First-principles data

CaMgSe₂ (R3̄m) by r²SCAN+rVV10 => magnetic moment per atom 0.00 Bohr magnetons per atom